According to the study of adsorption in HSE06 (starting from r2SCAN's structures), the (001) surface of Ba3Hf2O7 (space group I4/mmm) has a HSE06-calculated fluorine adsorption energy ΔE_F of 0.932 eV.